Calculated properties

* corundum (Al2O3), germanium-hydrogen pair (Ge(Al)–H(i)): HSE06 hybrid DFT magnetic moment (q = +2) 0 Bohr magnetons, magnetic moment (q = 0) 0 Bohr magnetons, magnetic moment (q = -1) 1 Bohr magnetons, magnetic moment (q = -2) 0 Bohr magnetons
* low quartz (SiO2), boron-nitrogen pair (B(Si)–N(O)): HSE06 hybrid DFT (remark: another spin is within 0.1 eV) magnetic moment (q = 0) 2 Bohr magnetons